{"formula": "SrNiAgZn", "sg": "R3m, rhombohedral", "xc": "MACE-MPA-0 (machine-learned potential)", "remark": "without LO-TO splitting", "highest zone-center phonon frequency [cm-1]": 181}
{"formula": "ordered Mg0.5Cd0.25Zn0.25Te", "sg": "Cm, monoclinic", "case": "+1.5% strain applied along the [010] axis", "xc": "HSE06", "calculated smallest direct gap [eV]": 2.283}
{"formula": "Ru2NiPtO8", "sg": "Immm, orthorhombic", "xc": "r2SCAN", "formation energy [eV/atom]": -1.01}
{"formula": "Mo2NiRh", "sg": "Pmm2, orthorhombic", "xc": "PBEsol", "volume [Å³/atom]": 13.6}
{"formula": "lutetium borate (LuBO3)", "sg": "Pmmn, orthorhombic", "xc": "PET-OMAD-S (machine-learned potential)", "remark": "without LO-TO splitting", "highest zone-center phonon frequency [cm-1]": 1392}
{"formula": "PtCd5", "sg": "P-62m, hexagonal", "case": "at the lattice parameters of PtAg5", "xc": "optB88-vdW", "density of states within about 0.2 eV of the Fermi level [states/eV per atom]": 0.259}
{"formula": "Cs4AuAgAs2", "sg": "C2/m, monoclinic", "xc": "r2SCAN+D3(BJ)-ATM", "volume [Å³/atom]": 35.9}
{"formula": "Mg2CdTe3", "sg": "Cc", "xc": "PBEsol+D3", "calculated band gap [eV]": 1.70}